DFT (r2SCAN) run on PtK2Se2 (space group Immm), shear strain of +0.75% between the [100] and [010] directions finished: lowest optical phonon at the zone centre (negative if imaginary) = 65.39 cm⁻¹, mean electronic relative permittivity = 5.505, long-wavelength refractive index (mean over directions) = 2.346
vdW-DF2 run on SrPt3Si2 (space group P6/mmm) finished: lowest optical phonon at the zone centre (negative if imaginary) = -71.47 cm⁻¹
DFT (PBEsol) run on In3Al2As5 (space group I-4m2), on the lattice of In3Al2P5 finished: lowest optical phonon at the zone centre (negative if imaginary) = 21.93 cm⁻¹
DFT (PBEsol) run on Li2Ni3Si (space group R-3m) finished: lowest optical phonon at the zone centre (negative if imaginary) = 120.3 cm⁻¹
SevenNet-l3i5 (machine-learned potential) run on 15R-SiC (space group R3m), uniaxially strained by +1.6% along [11-20], zero transverse strain finished: lowest optical phonon at the zone centre (negative if imaginary) = 141.1 cm⁻¹
DFT (PBEsol) run on Cr6PdPtN2 (space group Fm-3m), +2.25% shear strain between [001] and [110] (remark: doubtful) finished: lowest optical phonon at the zone centre (negative if imaginary) = 74.28 cm⁻¹
hybrid DFT (HSE06) run on CaLaPdZn2 (space group Imm2), +2.4% biaxial strain in the (100) plane, other dimensions held finished: lowest optical phonon at the zone centre (negative if imaginary) = 69.37 cm⁻¹
DFT (PBEsol) run on Hg6S5Se (space group P31m) finished: lowest optical phonon at the zone centre (negative if imaginary) = 23.58 cm⁻¹, mean lattice thermal conductivity at 300 K = 1.085 W/(m K), lattice thermal conductivity across the c axis at 300 K = 1.023 W/(m K), lattice thermal conductivity along the c axis at 300 K = 1.208 W/(m K), mean lattice thermal conductivity at 300 K with a single isotope of each element = 1.087 W/(m K)
MACE-MPA-0 (machine-learned potential) run on ZnCuCoZr (space group F-43m) finished: lowest optical phonon at the zone centre (negative if imaginary) = 111.3 cm⁻¹
PET-MAD-S 1.6 (machine-learned potential) run on WY6O12 (space group R-3) finished: lowest optical phonon at the zone centre (negative if imaginary) = 111.9 cm⁻¹
DFT (PBEsol) run on HgZnMgO3 (space group P2/m), -1% axial strain in the [001] direction finished: lowest optical phonon at the zone centre (negative if imaginary) = 64.33 cm⁻¹
hybrid DFT (HSE06) run on Ir5Nb (space group Cmmm) finished: lowest optical phonon at the zone centre (negative if imaginary) = 115.7 cm⁻¹
PET-OMat-S (machine-learned potential) run on CaBaSi4 (space group I-4m2) finished: lowest optical phonon at the zone centre (negative if imaginary) = 109.2 cm⁻¹
r2SCAN+D3(BJ) run on C2MgN2S2 (space group P2_1/c), in the unit cell of C2HgN2S2 finished: lowest optical phonon at the zone centre (negative if imaginary) = -45.88 cm⁻¹
PET-OMat-S (machine-learned potential) run on V3ZrC4 (space group Pmmm) finished: lowest optical phonon at the zone centre (negative if imaginary) = 125.2 cm⁻¹
rev-vdW-DF2 run on C11b PdTi2 finished: lowest optical phonon at the zone centre (negative if imaginary) = 153.1 cm⁻¹